First-principles data

MEAM (force field) gives a (0001)-oriented hcp silver surface (14.1 Å thick film) a surface energy of 0.8 J m⁻². When Ag (Fm-3m) is measured, the mean surface energy is 1.14 J/m².
PBE predicts that a (010)-oriented ScNiSi surface in #62 (8.0 Å thick film) has a surface energy of 1.8 J m⁻².
MACE-MPA-0 (machine-learned potential) predicts that the (100) surface of Ag3Cd in Pnnm (10.0 Å film) has a surface energy of 0.7 J m⁻².
MACE-MPA-0 (machine-learned potential) predicts that a (100)-oriented tetragonal strontium hafnate surface in #140 (11.4 Å thick film) has a surface energy of 1.2 J m⁻².
SevenNet-0 (machine-learned potential) gives a (110)-oriented VFeCoSi surface in #216 (6.0 Å thick film) a surface energy of 1.7 J m⁻².
r2SCAN+rVV10 gives a (11-20)-oriented ZrNbN2 surface in #187 (6.1 Å thick film) (remark: doubtful: it includes the strain energy of another functional's geometry) a surface energy of 2.7 J m⁻².
PBEsol predicts that a (100)-oriented LaRhSi3 surface in #107 (8.5 Å thick film) has a surface energy of 1.3 J m⁻².
LDA gives a (100)-oriented C11b Cr2Al surface in #139 (8.9 Å thick film) (remark: doubtful: it includes the strain energy of another functional's geometry) a surface energy of 3.1 J m⁻².
r2SCAN gives a (100)-oriented TiW2 surface in #69 (6.3 Å thick film) (remark: doubtful: it includes the strain energy of another functional's geometry) a surface energy of 3.4 J m⁻².
SevenNet-l3i5 (machine-learned potential) predicts that a (110)-oriented alpha-iron surface (9.8 Å thick film) has a surface energy of 1.5 J m⁻². Measurements on Fe (Im-3m) find a mean surface energy of 2.1 J/m² (generally measured just below the melting point).
PET-OMAD-S (machine-learned potential) predicts that a (100)-oriented Y2Pd2Pb surface in #127 (11.6 Å thick film) has a surface energy of 1.2 J m⁻².
PET-OMat-S (machine-learned potential) gives a (100)-oriented Ag2NiSn surface in #129 (4.2 Å thick film) a surface energy of 0.8 J m⁻².
SCAN predicts that a (010)-oriented Ga3P2As surface in #44 (17.8 Å thick film) (remark: doubtful: it includes the strain energy of another functional's geometry) has a surface energy of 0.9 J m⁻².
PBEsol predicts that a (100)-oriented CsAgF3 surface in #140 (9.5 Å thick film) has a surface energy of 0.3 J m⁻².
PET-MAD-S 1.6 (machine-learned potential) predicts that the (11-20) surface of HgZnSe2 in R3m (10.4 Å film) has a surface energy of 0.3 J m⁻².
PBE gives the (11-20) surface of IGZO (InGaZnO4) in #160 (6.7 Å thick film) a surface energy of 0.9 J m⁻².